Calculated properties

Formula  Space group  Case  Method  Remark  Result
polar orthorhombic HfO2  Pca21  complex formed by substitutional C on the O site and substitutional C on the O site, charge +1, spin 1/2, on the O site with 4 Hf at a mean 2.18 Å and the O site with 4 Hf at a mean 2.18 Å, about C1 symmetry, nucleus: O with 3 Hf at 2.05 to 2.12 Å, 2.7 Å from the atom with the most spin  hybrid DFT (HSE06)  the electron may be partly the host's own  a_iso(¹⁷O) -8.68 MHz; A_dip(¹⁷O) (A∥ = A_iso + 2A_dip) -4.03 MHz; ¹⁷O quadrupole coupling constant 1.43 MHz; EFG asymmetry parameter η 0.57; spin density integrated over the atom's Voronoi cell 0.029 electrons; s-projected spin magnetization within the atom's PAW sphere 0.001 electrons
monoclinic ZrO2  -  substitutional Mn on the Zr site, charge +2, spin 1/2, about C1 symmetry, nucleus: O with 1 Mn at 2.00 Å and 2 Zr at 2.33 to 2.50 Å, 2.0 Å from the atom with the most spin  PBEsol on HSE06 geometries  the ground state is unsure; may be spin-contaminated  a_iso(¹⁷O) 27.7 MHz; A_dip(¹⁷O) (A∥ = A_iso + 2A_dip) 72.7 MHz; ¹⁷O quadrupole coupling constant -6.00 MHz; spin density integrated over the atom's Voronoi cell -0.685 electrons
α-Al2O3  -  complex formed by substitutional Hf on the Al site and substitutional Zn on the Al site, charge +1, spin 1/2, about C1 symmetry, nucleus: O with 3 Al at 1.84 to 1.94 Å and 1 Zn at 1.91 Å, 3.08 Å from the atom with the most spin  PBEsol on HSE06 geometries  HSE06, which gave the structure, may spread the hole too far  a_iso(¹⁷O) -2.39 MHz; A_dip(¹⁷O) (A∥ = A_iso + 2A_dip) -9.07 MHz; ¹⁷O quadrupole coupling constant 2.18 MHz; spin density integrated over the atom's Voronoi cell 0.055 electrons